DFT results

Calculations on a Fe atom (in C4FeO4; bonded to 4 C, and to O of the surface) of the adsorbed product of the step Fe(CO)5 → Fe(CO)4* + CO on hydroxylated α-Al2O3(0001) slab carrying 15.3 bridging OH groups per square nanometer of surface (surface coverage 0.73 nm⁻²) with PBEsol ΔSCF on r²SCAN+rVV10 geometries (remark: not checked against measurements; the product may have lower forms; less sure, as electrons probably drifted into a level that the hole pulls down; less sure for a transition metal in a compound) yield a core-level Fe 2p3/2 binding-energy shift (relative to Fe bonded to 5 C in gaseous Fe(CO)5) of -2.59 eV.